When Ag$_{2}$ZnSiSSe$_{3}$ [No. 8] is calculated with r2SCAN, the average distance from the Zn site to its 4 nearest neighbors is 2.457 Å.

We ran LDA on Pt$_{2}$AgGa$_{2}$ [No. 164] and found that its volume per atom is 16.5 Å³/atom.